Q: What does r2SCAN+rVV10 give for the etch step (*P)2(*PBr)InBr → the surface without it + InBr(g) (InBr leaving; once the site has reacted with 1 Br2) on clean InP(110) surface (1.47 nm² cell) (remark: not checked against measurements)?
A: The reaction energy (to the separated products) is 2.83 eV.